{"compound": "LaRhNiSnAs", "space_group": "P4/nmm", "system": "(100) surface plane, 8.6 Å film", "method": "HSEsol", "calculated electronic band gap [eV]": 0.00}
{"compound": "Au5Cu4", "space_group": "I4/mmm", "system": "(001) surface, 5.5 Å film", "method": "hybrid DFT (HSE06)", "calculated electronic band gap [eV]": 0.00}
{"compound": "sodium peroxide", "space_group": "Immm", "system": "(100) surface plane, 12.5 Å film", "method": "vdW-DF-C09", "calculated electronic band gap [eV]": 1.33}
{"compound": "Rb2LaOsO6", "space_group": "Fm-3m", "method": "HSE12s", "calculated electronic band gap [eV]": 0.00}
{"compound": "GaTeSiAs", "space_group": "P3m1", "system": "nanosheet, 1 layer", "method": "HSE06+D3", "remark": "doubtful", "calculated electronic band gap [eV]": 1.96}
{"compound": "Ba2UMnS4O2", "space_group": "I4/mmm", "method": "r2SCANh", "remark": "doubtful", "calculated electronic band gap [eV]": 1.33}
{"compound": "H2PbAlO2F3", "space_group": "P-1", "system": "(010) surface plane, 11.6 Å film", "method": "DFT (r2SCAN)", "calculated electronic band gap [eV]": 4.54}
{"compound": "Pd8SbP2", "space_group": "C2/m", "system": "(100) surface plane, 7.1 Å film", "method": "hybrid DFT (HSE06)", "calculated electronic band gap [eV]": 0.00}